| crystal | symmetry | system | method | remark | result |
|---|---|---|---|---|---|
| monoclinic N1 O2 Sr1 Ta1 | Pm | neutral Ta vacancy (next to 3 N and 3 O), 30-site supercell, all Δμ = 0 relative to the elemental phases | BLYP | doubtful: it includes the strain energy of another functional's geometry | formation energy 7.8 eV |
| rhombohedral Hf2 N2 Zr1 | R3m | (11-20) surface plane, 6.4 Å slab | DFT-r2SCAN | - | surface energy 2.4 J/m2 |
| monoclinic Cd1 Mg1 Se3 Zn1 | Cm | substitutional Cu on the Zn site, 1-in-6 replacement | DFT-HSE06 | - | computed widest gap near the Fermi level 1.314 eV; computed gap between filled and empty levels 0.787 eV; net spin moment of the cell 1 μB; largest spin moment on one atom 0.484 μB |
| orthorhombic Cs1 K1 Sb3 | Fmmm | neutral K vacancy, 30 atoms/cell | DFT-PBEsol | doubtful | net spin moment of the cell 0.339 μB; largest spin moment on one atom 0.022 μB |
| monoclinic Ge2 Sc2 Se5 | Cm | (010) surface plane, 8.2 Å slab | DFT-HSE06 | - | computed band gap 2.0 eV |
| tetragonal ordered Cs1.5K0.5S | P-4m2 | substitutional O on the S site, 1-in-8 replacement | DFT-HSE06 | - | computed widest gap near the Fermi level 2.550 eV; computed gap between filled and empty levels 2.550 eV |
| tetragonal Hf4 Mo1 Si4 Ti1 | P4/m | - | vdW-DF-C09 | - | density of states within about 0.4 eV of the Fermi level 0.526 states/eV per atom |
| HfZrMnSi2 | C2/m | - | DFT-r2SCAN | - | lattice constant a 9.841 Å; lattice constant b 3.890 Å; lattice constant c 9.488 Å; density 7.918 g/cm³; mean distance to the nearest neighbour 2.466 Å; β of the conventional cell 118.4 ° |
| Ga1 In1 N3 Y1 | - | (100)-oriented film, ~11 Å thick, indexed on the ordered crystal's axes | DFT (LDA) | - | ionization potential 6.0 eV |
| monoclinic ordered Sn0.5Ge0.5Se0.5Te0.5 | Pm | neutral Sn on the Te site, 32 atoms/cell | DFT-HSE06 | - | computed gap between filled and empty levels 0.000 eV |
| Zr3NbS8 | R-3m | - | r²SCAN+rVV10 | - | lattice constant a 7.199 Å; lattice constant c 17.89 Å; density 3.865 g/cm³; mean distance to the nearest neighbour 2.516 Å; mean spacing of the layers 5.965 Å |
| ScZr4Cu | P4/mmm | (110) surface, 6.7 Å film | DFT-HSE06 | - | work function 3.4 eV |